Calculated properties

ordered LiMg<sub>0.5</sub>Zn<sub>0.5</sub>Sb [P-4m2]; BEEF-vdW; lowest optical phonon at the zone centre (negative if imaginary) -178.6 cm⁻¹